DFT results

DFT-r2SCAN run on wurtzite gallium nitride [No. 186], V_Ga–S_N complex, charge -2, Cs symmetry finished: interatomic distance d_S–Ga from the defect S, averaged over 3 adjacent Ga atoms = 2.245 angstrom, total spin moment m_spin = 0 μ_B